First-principles data

We ran r2SCAN meta-GGA on NbSbP2O10 (P4mm) and found that its static dielectric constant ε$_{0}$ is 11.2. We ran G0W0+BSE on InNbO4 (P2/c) and found that its ground-state direct-exciton binding energy is 0.769 eV, its energy of the lowest optically active exciton is 4.279 eV and its refractive index n at 589 nm with electron-hole interaction is 2.260. We ran PET-OMAD-S (machine-learned potential) on HfCuIn (Immm) and found that its E$_{f}$ is -0.15 eV/atom. We ran DFT (PBEsol) on InGaV$_{2}$As$_{4}$ (Amm2, #38) and found that its V/N is 23.7 Å³/atom. We ran r2SCAN meta-GGA on La$_{3}$Au$_{3}$Bi$_{2}$SbH$_{3}$ (R3, #146) and found that its lowest Γ-point phonon frequency excluding acoustic modes (imaginary reported as negative) is 40.15 cm-1. We ran HSE06 hybrid DFT on TaFeCoPb (F-43m) and found that its D(E) averaged from about 0.2 eV below to about 0.2 eV above E$_{F}$ is 0.582 states/eV per atom, its DOS spin polarization near E$_{F}$ is -67.29 %, its shear modulus (VRH average) is 67.22 GPa, its Hill Young's modulus E$_{H}$ is 169.8 GPa, its elastic modulus C$_{11}$ is 181.1 GPa and its elastic modulus C$_{12}$ is 88.53 GPa. When Ba$_{2}$TiSnO$_{6}$ (Fm$\bar{3}$m, #225) is calculated with mBEEF, the theoretical smallest valence-to-conduction band gap at the same k-point is 3.294 eV. When BaAlGaB$_{2}$O$_{7}$ (R3, #146) (-1.2% uniaxial strain along [11-20]) is calculated with r2SCAN meta-GGA (remark: without LO-TO splitting), the ω$_{max}$(Γ) is 1312 cm-1. We ran PBE0 on Pb$_{2}$SnZnSe$_{4}$ (Pm, #6) and found that its theoretical smallest valence-to-conduction band gap at the same k-point is 2.678 eV. We ran DFT-LDA on Al$_{2}$Sn$_{2}$Se$_{3}$S (Fmm2, #42) (-1.5% uniaxial strain along [010]) and found that its D(E) averaged from about 0.2 eV below to about 0.2 eV above E$_{F}$ is 0.247 states/eV per atom, its elastic strain energy is 0.641 meV/atom and its uniaxial stress (tension positive) is -0.613 GPa. We ran DFT (PBEsol) on KPtF$_{6}$ (R$\bar{3}$, #148) and found that its compression modulus is 15 GPa. When BaRuAs (P4/nmm, #129) is calculated with AM05 (remark: doubtful: it relaxed to a cell whose proportions differ from the given one's by over 8%), the E$_{f}$ is -0.65 eV/atom.